r2SCAN+rVV10 run on Cd3 Cl2 Te2 (P42/nmc) finished: formation energy from the elements = -0.87 eV/atom
r2SCAN run on nickel indium phosphide (Ni21In2P6) (Fm-3m) finished: formation energy from the elements = -0.41 eV/atom
r2SCAN run on intermetallic HfW7 (Im-3m) finished: formation energy from the elements = 0.02 eV/atom
r2SCAN run on indium hafnium sulfide (InHf3S6) (P-31m) finished: formation energy from the elements = -1.60 eV/atom
HSE06 run on cesium silver selenide (CsAg5Se3) (P42/mnm) finished: formation energy from the elements = -0.42 eV/atom
r2SCAN+D3 run on Hf17Te18 (P4mm) finished: formation energy from the elements = -0.82 eV/atom
r2SCAN run on C8 Ge1 Si7 (P3m1) finished: formation energy from the elements = -0.21 eV/atom
r2SCAN run on calcium titanium nitride (Ca4TiN4) (P-43n), NM calculation finished: formation energy from the elements = -1.28 eV/atom